{"formula": "periodic bulk crystal of CoCl2", "sg": "R-3m", "case": "etch reaction CoCl2(s) + H(Me2amd)(g) → CoCl(Me2amd)(g) + HCl(g) (Me2amd = N,N'-dimethylacetamidinate)", "xc": "r2SCAN+rVV10", "overall reaction energy per atom removed [eV]": 2.39}
{"formula": "wurtzite GaN", "sg": "P63mc", "case": "Na on Ga's site, charge -2", "xc": "r²SCAN", "distance from Na to N (the 3 nearest N) [Å]": 2.19, "stretching force constant between Na and N (the 3 nearest N) [eV/Å²]": 4.9, "distance from Na to N (the 4th nearest N) [Å]": 2.22, "stretching force constant between Na and N (the 4th nearest N) [eV/Å²]": 4.2}
{"formula": "TiN(001)/a-ZrO2/TiN(001) stack with 5.2 extra O atoms per nm²", "case": "O atom (bonded to 3 Zr at 2.02 to 2.16 Å; 3.9 Å into the amorphous ZrO2 from the electrode's outer plane) in a stack", "xc": "PBEsol ΔSCF on r2SCAN geometries", "remark": "atoms' shifts narrowly missed their lab check; one small model of the interface; the shift's zero is unsure by a few tenths of an eV", "core-level O 1s binding-energy shift (relative to the mean line 3 to 5.5 Å from the metal in the amorphous ZrO2) [eV]": -0.07, "initial-state part of the O 1s shift (relative to the mean line 3 to 5.5 Å from the metal in the amorphous ZrO2) [eV]": -0.17, "final-state (screening) part of the O 1s shift (relative to the mean line 3 to 5.5 Å from the metal in the amorphous ZrO2) [eV]": 0.10}
{"formula": "thermal ALD of Mo on Mo(110) from MoI4, then O2", "case": "doses: 10 Pa for 2 s then 100 Pa for 10 s, with 5 s purges", "xc": "a mean-field microkinetic model on rev-vdW-DF2 (worse than guessing on published processes)", "remark": "this model missed its lab check; saturation is unsure, as dense layers rebuild the surface; no growth of Mo, with solid MoO2 favoured; that may be false, as this functional puts deposition too far uphill", "net Mo growth per cycle (100 °C) [atoms/nm²]": 0.00, "net Mo growth per cycle (200 °C) [atoms/nm²]": 0.00, "net Mo growth per cycle (300 °C) [atoms/nm²]": 0.00}
{"formula": "Ir(cyclo-C(CH2)CHCHCHCH)* → Ir* + cyclo-C(CH2)CHCHCHCH* on Ir(211)", "xc": "r2SCAN+rVV10//rev-vdW-DF2", "remark": "this method puts whole depositions too far uphill", "reaction energy (each species adsorbed separately) [eV]": 0.45}
{"formula": "wurtzite Al0.67Sc0.33N with B on 12.5% of the cation sites", "case": "stress-free, one quasi-random Al26Sc16B6N48 cell, lowest unconstrained path found for polarization reversal in 48 formula units", "xc": "r2SCAN+rVV10", "volume per cation site (at the transition state) [Å³]": 22.32, "c/a ratio (at the transition state)": 1.495, "computed band gap (at the transition state) [eV]": 2.80}
{"formula": "Al3Li intermetallic", "sg": "No. 221", "case": "Al_Li antisite paired with an Li interstitial, lowest-energy configuration found", "xc": "RPBE + dilute-defect thermodynamics", "remark": "not checked against measurements", "effective (Arrhenius) formation energy at 300 °C (stoichiometric crystal) [eV]": 2.19, "effective (Arrhenius) formation energy at 300 °C (0.2 at.% excess Al) [eV]": 2.18, "effective (Arrhenius) formation energy at 300 °C (0.2 at.% excess Li) [eV]": 2.21}
{"formula": "the Σ13 (111) twist grain boundary in diamond-cubic Si", "xc": "PBEsol", "remark": "from thin grains and few k-points, so it can be tenths of an eV off", "highest occupied level relative to the bulk valence band maximum [eV]": -0.12, "lowest empty level relative to the bulk conduction band minimum [eV]": 0.16}